First-principles data

## MnCdSe₂ (P3̄m1), 1/1 superlattice
PBEsol+DMFT results
largest long-lived d-shell local moment in the paramagnetic state: 4.772 μB
maximum instantaneous local moment of a d shell: 4.796 μB

## Hf₃Nb₃Si₂ (R32), 1/1 superlattice
PBEsol+DMFT results
largest long-lived d-shell local moment in the paramagnetic state: 0.159 μB
maximum instantaneous local moment of a d shell: 1.741 μB
QP mass enhancement: 1.071

## ZrNb₂Cd (P4₂/mmc)
PBEsol+DMFT results
largest long-lived d-shell local moment in the paramagnetic state: 0.268 μB
maximum instantaneous local moment of a d shell: 1.793 μB
QP mass enhancement: 1.171

## BaNiS₃ (P6₃/mmc)
PBEsol+DMFT results
largest long-lived d-shell local moment in the paramagnetic state: 0.014 μB
maximum instantaneous local moment of a d shell: 1.103 μB

## Ti₂Co₂Ni₂GaAl (P4̄m2)
PBEsol+DMFT results
largest long-lived d-shell local moment in the paramagnetic state: 0.386 μB
maximum instantaneous local moment of a d shell: 1.590 μB
QP mass enhancement: 1.520

## Nb₂Cd₃Ir₃ (R3̄m), 1/1 superlattice
PBEsol+DMFT results
largest long-lived d-shell local moment in the paramagnetic state: 0.173 μB
maximum instantaneous local moment of a d shell: 1.735 μB
QP mass enhancement: 1.060

## FeCo₂Ir₂ZnGa₂ (P4mm), 1/1 superlattice
PBEsol+DMFT results
largest long-lived d-shell local moment in the paramagnetic state: 2.675 μB
maximum instantaneous local moment of a d shell: 2.864 μB

## nickel digermanide (Pnnm)
PBEsol+DMFT results
largest long-lived d-shell local moment in the paramagnetic state: 0.038 μB
maximum instantaneous local moment of a d shell: 0.995 μB
QP mass enhancement: 1.095